Calculated properties

## (0001) surface of α-quartz (SiO2) with 9.7 geminal silanol groups per nm², surface O atom (bonded to H and Si, and to Al of the adsorbate; donating an H bond to O; 0.1 Å below the adsorbate-free surface's top heavy atom) beside intact adsorbed AlMe2Cl, areal coverage of 0.70 per square nanometer
r²SCAN ΔSCF on r²SCAN+rVV10 geometries results
remark: its lab check passed, but had no case like this
core-level O 1s binding energy (from the vacuum level of the adsorbate-free surface, calibrated to one measured line): 538.97 eV
core-level O 1s binding-energy shift (relative to the substrate's own line): 0.97 eV
initial-state part of the O 1s shift (relative to the substrate's own line): 0.85 eV
final-state (screening) part of the O 1s shift (relative to the substrate's own line): 0.12 eV

## N on O's site in amorphous In-Zn oxide (In:Zn = 5:1), at an O site originally bonded to Zn at 1.87 Å, Zn at 1.91 Å, In at 2.03 Å, Fermi level at the conduction band minimum, against ½N2 and ½O2
HISS results
remark: a learned potential made the glass; not checked against measurements, and a related check on crystals missed; a single hole may be bound too weakly; one site in one model
formation energy (charge 0): 4.63 eV

## low-density amorphous InGaZnO4 (mass density 4.75 g/cm³) containing an H_i defect, mean over 7 sites with 1 In around the site, Fermi level at the conduction band minimum, against ½H2
HSE06 hybrid DFT results
remark: a learned potential made the glass; not checked against measurements
formation energy (charge -1, counting only the hydride at -1): 0.51 eV

## gaseous SbCl2Br⁻, doublet, anion of: bromodichloroantimony
ωB97X-D3(BJ) results
Hirshfeld charge on the Sb atom: 0.20 e
least positive Hirshfeld charge on one Cl atom: -0.45 e
most positive Hirshfeld charge on one Cl atom: -0.27 e
Hirshfeld charge on the Br atom: -0.49 e
Hirshfeld spin population on the Sb atom: 0.82
lowest Hirshfeld spin population on one Cl atom: 0.05

## gas-phase dissociative ionization e⁻ + Co(CO)(NO)(SMe2) → Co(NO)(SMe2) + CO⁺ + 2 e⁻
ωB97M-V//ωB97X-D3(BJ) results
remark: not checked against measurements; spin-contaminated
thermochemical threshold energy at 0 K: 15.51 eV

## amorphous In-Zn oxide (In:Zn = 2:1), O atom (bonded to 1 In and 2 Zn at 1.88 to 2.07 Å), defect-free, quenched sample 2
r2SCAN meta-GGA results
remark: such values missed their lab check; a learned potential made the glass; the sign means little, as η is near 1
quadrupole coupling C_Q of ¹⁷O: 2.39 MHz
field-gradient asymmetry η: 0.93

## an isolated pair of neutral Be and Rh atoms, lowest electronic state found, relative to the separate atoms
scalar-relativistic r²SCAN results
remark: not checked against measurements
interaction energy (0.125 Å apart): 8312.2 eV
interaction energy (0.15 Å apart): 6016.0 eV
interaction energy (0.2 Å apart): 3538.8 eV
interaction energy (0.25 Å apart): 2289.4 eV
interaction energy (0.3 Å apart): 1530.3 eV
interaction energy (0.35 Å apart): 1044.4 eV

## BaZnSn in P6_3/mmc, r2SCAN-optimized geometry
HSE06 + Boltzmann transport with a constant mean free path results
remark: not checked against measurements
transverse orbital magnetoresistance Δρ/ρ (averaged over three axes, with field times mean free path at 100 T nm): 1.9 %
transverse orbital magnetoresistance Δρ/ρ (averaged over three axes, with field times mean free path at 1000 T nm): 130 %
longitudinal orbital magnetoresistance Δρ/ρ (averaged over three axes, with field times mean free path at 100 T nm): 0.11 %
longitudinal orbital magnetoresistance Δρ/ρ (averaged over three axes, with field times mean free path at 1000 T nm): 2.7 %

## Sc2O3 in the amorphous state, reaction Sc-O + H2O → Sc-OH + H-O of one molecule with one Sc-O bond, at one 2.11 Å bond picked for a low transition state and for a low product, with the attacked Sc bonded to 6 O, and the leaving O to 4 Sc at angles of 101°, 104° and 113° to the bond
r²SCAN on r²SCAN+rVV10 geometries results
remark: barely checked against measurements; a learned potential made the glass; probably about 0.2 eV too low, to judge by coupled cluster on molecules; the search is unsure in glasses with a metal; the attacked bond doesn't fully break
transition-state energy (relative to the free gas and the empty glass): 0.11 eV
activation barrier (from the molecule's lowest state beside the bond): 0.59 eV

## clean Ru(0001), triethylaluminium adsorbed on a full inhibitor layer of (dimethylamino)trimethylsilane (bound by SiMe3(NMe2) → SiC5H14N* + ½ H2; 1.9 per nm²), 1.57 nm² surface unit cell, gas-phase pressure of 10 Pa
transition-state theory on optB88-vdW//r²SCAN+rVV10 results
remark: not checked against measurements; the inhibitors move aside, over an unknown barrier; with estimated vibrations
log10 of the equilibrium fractional coverage by the intact molecule, ignoring reactions (250 °C): -5.6

## NiAl in Pm-3m, free-standing 1.82 nm thick (110) film, 9 atomic layers
r2SCAN meta-GGA results
relaxed interlayer spacing (layers 1 and 2 from the top): 2.016 Å
relaxed interlayer spacing (layers 2 and 3 from the top): 2.015 Å
relaxed interlayer spacing (layers 3 and 4 from the top): 2.030 Å

## Sr-site-substituted SrTiO3 in the perovskite structure (4 Ba per 8 f.u.), one quasi-random cell, (001) film clamped to the lattice of SrMoO3, space group Cc
r²SCAN+rVV10 results
remark: not checked against measurements; for one orientation of the dopants
largest displacement of O from its ideal site: 0.06 Å

## Si in Fd-3m, (111) cleavage with Al replacing Si atoms at the fracture plane, 1.95 Al atoms/nm² (1 per 4 primitive surface cells), charge-neutral supercell, cleaved between atomic layers 2.36 Å apart
PBEsol on rescaled r²SCAN geometries results
remark: not checked against measurements; may be of another magnetic state
change in the rigid work of separation per Al atom (from the pure crystal's): -0.55 eV
peak traction (in rigid separation, estimated at r2SCAN's peak opening): 20.2 GPa
relative change in the peak traction (from the pure crystal's, estimated at r2SCAN's peak opening): -5.5 %

## EI fragmentation pathway InO + e⁻ → In⁺ + O + 2e⁻ (gas phase)
B2GP-PLYP-D3(BJ)//ωB97X-D3(BJ) results
remark: not checked against measurements
thermochemical threshold energy at 0 K: 9.02 eV

## silicon–oxygen bond rupture by F⁻ in water for the Si(OH)3–OHf(OH)3 cluster representing hafnium silicate, 3 additional explicit H₂O, etchant at 1 mol L⁻¹, associative reaction path
ωB97M-V/SMD//B3LYP-D4 results
remark: this method missed its lab check; the change with temperature is unreliable; the metal has fewer neighbors than in many solids, so may react far more easily than its film; the metal may hold too few waters; forms with a further bridge, which can be much lower, were left out
Gibbs energy barrier at 80 °C (largest rise from the reactants or any minimum reached first): 63.6 kJ/mol
log10 of the Eyring rate per bond in s⁻¹ (80 °C, 1 mol/L of etchant): 3.5

## the reaction Ti(CH3CH(CH3)O)3(NH3)* → Ti(CH3CH(CH3)OH)(CH3CH(CH3)O)2(NH2)* on N/Ti-terminated TiN(100)
harmonic transition-state theory on rev-vdW-DF2 results
remark: this method missed its lab check on barriers
log10 of the forward rate constant in s⁻¹ (200 °C): 4.6
log10 of the forward rate constant in s⁻¹ (300 °C): 6.0
log10 of the forward rate constant in s⁻¹ (400 °C): 7.0
log10 of the backward rate constant in s⁻¹ (300 °C): 10.3

## gas-phase reaction SiHMe3 → SiMe3 + H
a collision-limit estimate on ωB97M-V//PBE0-D3(BJ) results
remark: not checked against measurements
log10 of an upper bound on the high-pressure rate constant in s⁻¹ (200 °C): -27.2
log10 of an upper bound on the high-pressure rate constant in s⁻¹ (300 °C): -19.5
log10 of an upper bound on the high-pressure rate constant in s⁻¹ (400 °C): -14.1

## clean germanium (001) 2×1 surface under an equibiaxial in-plane strain of −1.5%, reaction SiH2Cl2(g) → SiH2Cl* + Cl* (dissociative adsorption; the two halves go to facing atoms of two dimer rows) at whichever two nearby dimer atoms give the lowest path (bare Ge and bare Ge), cell cross-section 2.48 nm² parallel to the surface
r²SCAN+rVV10 results
length of the new Si-Ge bond in the product: 2.39 Å
length of the new Cl-Ge bond in the product: 2.22 Å

## gaseous GaBr3(py), name: tribromo(pyridine)gallium
ωB97M-V without VV10//ωB97X-D3(BJ) results
remark: not checked against measurements
mean static electronic polarizability: 23.3 Å³

## O2 on unpassivated, bare Rh(111), adsorbed without dissociation, 1.01/nm²
RPBE results
remark: the same calculation in r2SCAN+rVV10 missed its lab check
adsorption energy (negative if bound): -0.98 eV

## MoO2Cl2 on O-precovered Mo(321) (10.8 O/nm²), 1.11 nm² of surface per periodic cell
rev-vdW-DF2 results
remark: the layer rearranges into a higher form than its reference, and a lower one may exist; an adsorbed state may be short-lived
shortest bond from adsorbate Mo to surface Mo: 2.57 Å
shortest bond from adsorbate Cl to surface Mo: 2.52 Å
shortest bond from adsorbate O to surface Mo: 2.01 Å
longest Mo-Cl bond length within the adsorbate: 2.51 Å
longest Mo-O bond length within the adsorbate: 2.02 Å

## Ni on Cu(110) in pseudomorphic registry
r²SCAN+rVV10 results
remark: this method missed its lab check on wetting
energy per atom to add monolayer 1 from the unstrained bulk metal (negative if it wets): 0.54 eV
energy per atom to add monolayer 2 from the unstrained bulk metal: -0.12 eV
energy per atom to add monolayer 3 from the unstrained bulk metal: 0.09 eV
change in surface energy from the first monolayer, against the bulk metal: 0.97 J/m²
binding energy per atom of the first monolayer against free atoms (positive if bound): 4.31 eV
energy per atom to bury the first monolayer under the substrate's top layer: -0.32 eV

## bare Cu(111), trichloro(cyclopentadienyl)hafnium adsorbed, 0.88 nm² cell
transition-state theory on optB88-vdW//r²SCAN+rVV10 results
remark: not checked against measurements
Arrhenius activation energy of molecular desorption (250 °C): 0.63 eV
log10 of the rate constant of molecular desorption in s⁻¹ (150 °C): 10.2
log10 of the rate constant of molecular desorption in s⁻¹ (250 °C): 11.7
log10 of the rate constant of molecular desorption in s⁻¹ (350 °C): 12.6

## rhombohedral YOF in R-3m, B_O center
DD-RSH-CAM results
remark: the host's gap may be too wide
transition level above valence band (+3/+1): 5.67 eV
transition level below conduction band (+3/+1): 2.85 eV
transition level above valence band (+1/-1): 5.86 eV
transition level below conduction band (+1/-1): 2.67 eV
transition level above valence band (-1/-2): 6.36 eV
transition level below conduction band (-1/-2): 2.17 eV